GGA-PBE run on Tl3AsSe2S in Cm finished: harmonic mean of the directional hole effective masses = 0.461 mₑ, highest Gamma-point phonon wavenumber of the calculated cell = 325.9 cm-1, ΔH_mix relative to Tl3AsS3 (R3m) and Tl3AsSe3 (R3m) = 0.458 meV per atom
GGA-PBE run on ZnTiO3 in C2/m finished: harmonic mean of the directional hole effective masses = 0.842 mₑ, Hill shear modulus = 72.64 GPa, modulus of elasticity (Hill average) = 183.4 GPa, highest Gamma-point phonon wavenumber of the calculated cell = 732.5 cm-1